DFT results

According to r²SCAN, Mn3Pt4Zn (Pmmm) has an average Bader charge of Mn of 0.99 e, an average Bader charge of Pt of -0.89 e and an average Bader charge of Zn of 0.58 e.
According to r²SCAN, NaBaZr2F11 (I41/a) has a Zr–F nearest-neighbor distance of 2.02 angstrom, a Na–F nearest-neighbor distance of 2.24 angstrom and a Ba–F nearest-neighbor distance of 2.67 angstrom.